DFT results

Task: estimate the PBEsol + Boltzmann transport with a constant mean free path result for monoclinic NbTe2 (C2/m) (r2SCAN structure, axes b < c < a) (remark: the same calculation in r2SCAN missed its lab check; without dispersion, so weakly bound layers or chains may lie too far apart; so anisotropic that a polycrystal's value can lie far from the mean).
Answer: ordinary Hall coefficient R0 in the weak-field limit at 295 K, averaged over directions (negative for electron-like carriers) 0.240 ×10⁻¹⁰ m³/C

Q: What does PBEsol + Boltzmann transport with a constant relaxation time give for the zirconium vanadium phosphide ZrVP (Pnma) (r2SCAN structure, axes b < a < c) (remark: the same calculation in r2SCAN missed its lab check on Hall coefficients for a constant mean free path; the mean Hall coefficient's sign depends on the scattering that is assumed)?
A: The ordinary Hall effect (OHE) coefficient in a weak a-axis magnetic field at 295 K (negative for electrons) is 1.33 ×10⁻¹⁰ m³/C, the normal Hall coefficient at 295 K (low field along b, negative for n-type conduction) is -1.32 ×10⁻¹⁰ m³/C, the ordinary weak-field Hall coefficient at 295 K with the field along the c axis (negative for electron-like carriers) is -5.56 ×10⁻¹⁰ m³/C and the ordinary Hall coefficient R0 in the weak-field limit at 295 K, averaged over directions (negative for electron-like carriers) is -1.85 ×10⁻¹⁰ m³/C.

Q: What does r2SCAN+SOC + Boltzmann transport with a constant relaxation time give for ZrTi2Ga4 (I4/mmm) (r2SCAN structure) (remark: the same calculation in r2SCAN missed its lab check on Hall coefficients for a constant mean free path; so anisotropic that a polycrystal's value can lie far from the mean)?
A: The ordinary Hall effect (OHE) coefficient in a weak a-axis magnetic field at 295 K (negative for electrons) is 3.12 ×10⁻¹⁰ m³/C, the ordinary weak-field Hall coefficient at 295 K with the field along the c axis (negative for electron-like carriers) is 4.13 ×10⁻¹⁰ m³/C and the ordinary Hall coefficient R0 in the weak-field limit at 295 K, averaged over directions (negative for electron-like carriers) is 3.46 ×10⁻¹⁰ m³/C.

Q: What does HSE06 + Boltzmann transport with a constant relaxation time give for L12 Ir3Zr (r2SCAN structure) (remark: the same calculation in r2SCAN missed its lab check on Hall coefficients for a constant mean free path)?
A: The 295 K ordinary Hall coeff. (low field, − for electrons, + for holes) is 3.17 ×10⁻¹⁰ m³/C.

Q: What does HSE06 + Boltzmann transport with a constant relaxation time give for the Ir-Sn compound IrSn4 (Ccce) (r2SCAN structure, axes c < a < b) (remark: the same calculation in r2SCAN missed its lab check on Hall coefficients for a constant mean free path)?
A: The ordinary Hall effect (OHE) coefficient in a weak a-axis magnetic field at 295 K (negative for electrons) is 2.74 ×10⁻¹⁰ m³/C, the normal Hall coefficient at 295 K (low field along b, negative for n-type conduction) is 5.97 ×10⁻¹⁰ m³/C, the ordinary weak-field Hall coefficient at 295 K with the field along the c axis (negative for electron-like carriers) is 4.76 ×10⁻¹⁰ m³/C and the ordinary Hall coefficient R0 in the weak-field limit at 295 K, averaged over directions (negative for electron-like carriers) is 4.49 ×10⁻¹⁰ m³/C.

Task: estimate the PBEsol + Boltzmann transport with a constant mean free path result for γ-Ni3Mo (r2SCAN structure, axes a < c < b) (remark: the same calculation in r2SCAN missed its lab check; a component's sign depends on the scattering that is assumed; so anisotropic that a polycrystal's value can lie far from the mean).
Answer: ordinary Hall effect (OHE) coefficient in a weak a-axis magnetic field at 295 K (negative for electrons) 0.555 ×10⁻¹⁰ m³/C, normal Hall coefficient at 295 K (low field along b, negative for n-type conduction) 1.85 ×10⁻¹⁰ m³/C, ordinary weak-field Hall coefficient at 295 K with the field along the c axis (negative for electron-like carriers) -0.140 ×10⁻¹⁰ m³/C and ordinary Hall coefficient R0 in the weak-field limit at 295 K, averaged over directions (negative for electron-like carriers) 0.757 ×10⁻¹⁰ m³/C

Q: What does PBEsol + Boltzmann transport with a constant relaxation time give for the lithium palladium boride Li2Pd3B (P4332) (r2SCAN structure) (remark: the same calculation in r2SCAN missed its lab check on Hall coefficients for a constant mean free path)?
A: The 295 K ordinary Hall coeff. (low field, − for electrons, + for holes) is -15.2 ×10⁻¹⁰ m³/C.

Task: estimate the r2SCAN+SOC + Boltzmann transport with a constant mean free path result for the La-Mg-Ir compound La4MgIr (F-43m) (r2SCAN structure) (remark: the same calculation in r2SCAN missed its lab check).
Answer: 295 K ordinary Hall coeff. (low field, − for electrons, + for holes) -4.83 ×10⁻¹⁰ m³/C

Task: estimate the LAK + Boltzmann transport with a constant mean free path result for the calcium nickel silicide CaNi2Si (P63/mmc) (r2SCAN structure) (remark: the same calculation in r2SCAN missed its lab check; so anisotropic that a polycrystal's value can lie far from the mean).
Answer: ordinary Hall effect (OHE) coefficient in a weak a-axis magnetic field at 295 K (negative for electrons) -2.25 ×10⁻¹⁰ m³/C, ordinary weak-field Hall coefficient at 295 K with the field along the c axis (negative for electron-like carriers) 1.26 ×10⁻¹⁰ m³/C and ordinary Hall coefficient R0 in the weak-field limit at 295 K, averaged over directions (negative for electron-like carriers) -1.08 ×10⁻¹⁰ m³/C

Q: What does r2SCAN+SOC + Boltzmann transport with a constant relaxation time give for the rhodium silicide Rh5Si3 (Pbam) (r2SCAN structure, axes c < a < b) (remark: the same calculation in r2SCAN missed its lab check on Hall coefficients for a constant mean free path)?
A: The ordinary Hall effect (OHE) coefficient in a weak a-axis magnetic field at 295 K (negative for electrons) is 1.46 ×10⁻¹⁰ m³/C, the normal Hall coefficient at 295 K (low field along b, negative for n-type conduction) is 1.64 ×10⁻¹⁰ m³/C, the ordinary weak-field Hall coefficient at 295 K with the field along the c axis (negative for electron-like carriers) is -0.449 ×10⁻¹⁰ m³/C and the ordinary Hall coefficient R0 in the weak-field limit at 295 K, averaged over directions (negative for electron-like carriers) is 0.883 ×10⁻¹⁰ m³/C.

Q: What does r2SCAN + Boltzmann transport with a constant mean free path give for the yttrium cobalt carbide YCoC2 (Amm2) (r2SCAN structure, axes a < b < c) (remark: this method missed its lab check; the mean Hall coefficient's sign depends on the scattering that is assumed; the bands' parts of the mean Hall coefficient nearly cancel, so unequal scattering could change even its sign)?
A: The ordinary Hall effect (OHE) coefficient in a weak a-axis magnetic field at 295 K (negative for electrons) is 7.12 ×10⁻¹⁰ m³/C, the normal Hall coefficient at 295 K (low field along b, negative for n-type conduction) is 0.882 ×10⁻¹⁰ m³/C, the ordinary weak-field Hall coefficient at 295 K with the field along the c axis (negative for electron-like carriers) is -10.6 ×10⁻¹⁰ m³/C and the ordinary Hall coefficient R0 in the weak-field limit at 295 K, averaged over directions (negative for electron-like carriers) is -0.854 ×10⁻¹⁰ m³/C.

Task: estimate the r2SCAN+SOC + Boltzmann transport with a constant mean free path result for the Li-Pd compound LiPd (P-6m2) (r2SCAN structure) (remark: the same calculation in r2SCAN missed its lab check; so anisotropic that a polycrystal's value can lie far from the mean).
Answer: ordinary Hall effect (OHE) coefficient in a weak a-axis magnetic field at 295 K (negative for electrons) -2.34 ×10⁻¹⁰ m³/C, ordinary weak-field Hall coefficient at 295 K with the field along the c axis (negative for electron-like carriers) -0.596 ×10⁻¹⁰ m³/C and ordinary Hall coefficient R0 in the weak-field limit at 295 K, averaged over directions (negative for electron-like carriers) -1.76 ×10⁻¹⁰ m³/C

Task: estimate the r2SCAN+SOC + Boltzmann transport with a constant mean free path result for the scandium rhodium silicide ScRhSi2 (Pnma) (r2SCAN structure, axes b < a < c) (remark: the same calculation in r2SCAN missed its lab check; may not be converged; so anisotropic that a polycrystal's value can lie far from the mean).
Answer: ordinary Hall effect (OHE) coefficient in a weak a-axis magnetic field at 295 K (negative for electrons) -9.35 ×10⁻¹⁰ m³/C, normal Hall coefficient at 295 K (low field along b, negative for n-type conduction) -0.713 ×10⁻¹⁰ m³/C, ordinary weak-field Hall coefficient at 295 K with the field along the c axis (negative for electron-like carriers) 11.8 ×10⁻¹⁰ m³/C and ordinary Hall coefficient R0 in the weak-field limit at 295 K, averaged over directions (negative for electron-like carriers) 0.577 ×10⁻¹⁰ m³/C

Q: What does r2SCAN+SOC + Boltzmann transport with a constant relaxation time give for the Sr-Au-Ga compound SrAu2Ga2 (P4/nmm) (r2SCAN structure) (remark: the same calculation in r2SCAN missed its lab check on Hall coefficients for a constant mean free path; the mean Hall coefficient's sign depends on the scattering that is assumed; so anisotropic that a polycrystal's value can lie far from the mean)?
A: The ordinary Hall effect (OHE) coefficient in a weak a-axis magnetic field at 295 K (negative for electrons) is 0.293 ×10⁻¹⁰ m³/C, the ordinary weak-field Hall coefficient at 295 K with the field along the c axis (negative for electron-like carriers) is -1.22 ×10⁻¹⁰ m³/C and the ordinary Hall coefficient R0 in the weak-field limit at 295 K, averaged over directions (negative for electron-like carriers) is -0.211 ×10⁻¹⁰ m³/C.

Task: estimate the RPBE + Boltzmann transport with electron-phonon scattering result for the calcium nitride Ca2N (R-3m) (remark: the same calculation in r2SCAN missed its lab check on Hall coefficients for a constant mean free path; without dispersion, so weakly bound layers or chains may lie too far apart; so anisotropic that a polycrystal's value can lie far from the mean).
Answer: ordinary Hall effect (OHE) coefficient in a weak a-axis magnetic field at 295 K (negative for electrons) -12.0 ×10⁻¹⁰ m³/C, ordinary weak-field Hall coefficient at 295 K with the field along the c axis (negative for electron-like carriers) -4.93 ×10⁻¹⁰ m³/C, ordinary Hall coefficient R0 in the weak-field limit at 295 K, averaged over directions (negative for electron-like carriers) -9.65 ×10⁻¹⁰ m³/C and 295 K Hall mobility calculated from directional means (phonon scattering only) 72 cm²/Vs

Q: What does r2SCAN+SOC + Boltzmann transport with a constant relaxation time give for D03 Mg3La (r2SCAN structure) (remark: the same calculation in r2SCAN missed its lab check on Hall coefficients for a constant mean free path)?
A: The 295 K ordinary Hall coeff. (low field, − for electrons, + for holes) is -3.00 ×10⁻¹⁰ m³/C.